SrPt2GaAl (space group I-4m2), Co substituting for Pt, 1 in 10 by PBEsol → substitutional energy 1.9 eV
Al8Mn4La (space group C2/m), Ge_Al (10-fold site), 1 out of 16 by PBEsol (remark: not the ground state) → substitutional energy -0.1 eV